Calculated properties

With r2SCAN, we obtain for monoclinic IrPt2Pd2Ni3Si4 (Pm) (remark: doubtful: it includes the strain energy of another functional's geometry) a formation energy per atom of -0.58 eV atom⁻¹.
Calculations on rhombohedral lanthanum yttrium oxide La3YO6 (R-3) with PBE yield a formation energy per atom of -3.50 eV atom⁻¹.
Calculations on the (001) surface of rock-salt TiN (Fm-3m) (10.6 Å film) with PBE yield a surface energy σ of 1.26 J m-2.
Calculations on trigonal HfTaS3Se (P3m1) with optB88-vdW yield a D(E) averaged from about 0.4 eV below to about 0.4 eV above EF of 0.322 states/eV per atom.
With PBE, we obtain for a thin film exposing the (11-20) face of yttrium aluminum oxide YAlO3 (about 8 Å thick (on the ordered crystal's own axes), with Se for the outermost O) an E_vac − E_CBM of 4.27 eV.
Calculations on a neutral O interstitial in MgO (Fm-3m) (54-atom cell, Mg-rich) with PW91 (remark: doubtful: it includes the strain energy of another functional's geometry) yield a formation enthalpy of 8.58 eV.
With PBEsol+D3, we obtain for an isolated sheet of SiGe5P6 a calculated band gap Eg of 1.59 eV.
Calculations on the (100) surface of tetragonal Tl2CdGeTe4 (I-42m) (12.5 Å film) with PW91 (remark: doubtful: it includes the strain energy of another functional's geometry) yield a surface energy σ of 0.17 J m-2.
With PW91, we obtain for zirconium-site niobium in cubic perovskite CaZrO3 (25% Nb) (remark: doubtful) a total spin moment per cell of 0.000 μB and a maximum site-projected spin moment of 0.000 μB.
With PBEsol, we obtain for luzonite-type InGa3As4 (remark: doubtful: the gap is so narrow that the bands may be inverted) an average electron effective mass of 0.02 mₑ.
Calculations on Hg substituting for In in InTiF4 (P-43m) (1 in 4) with PBEsol yield a cell length a of 5.211 Å and an atomic volume change ΔΩ/Ω0 of 7.618 %.
With PBEsol, we obtain for the (100) surface of orthorhombic MoGe2 (12.6 Å film) an average nearest-neighbor distance of 2.574 Å, a film thickness t from the outermost nuclear positions of 11.62 Å and a shortest interatomic distance of 2.539 Å.